Calculations on Sc3RhPt3 (R-3) with r2SCAN yield a volume of 17.1 Å³/atom.
Calculations on Ni5PdP2 (Immm) with r2SCAN yield a nearest neighbours (Ni–P) of 2.14 Å and a nearest neighbours (Pd–P) of 2.66 Å.
With r²SCAN+rVV10, we obtain for Cs2IF (P4/nmm) a mean Bader charge (Cs) of 0.85 e, a mean Bader charge (I) of -0.81 e and a mean Bader charge (F) of -0.88 e.
With r2SCAN, we obtain for Sc2RuGe (P4/mmm) a field gradient Vzz (Sc) of -3.19 ×10²¹ V/m², a field gradient's asymmetry (Sc) of 0.57, a quadrupole coupling size (Sc) of 16.9 MHz, a highest NQR line (Sc) of 3.51 MHz, a field gradient Vzz (Ru) of -1.23 ×10²¹ V/m² and a field gradient's asymmetry (Ru) of 0.00.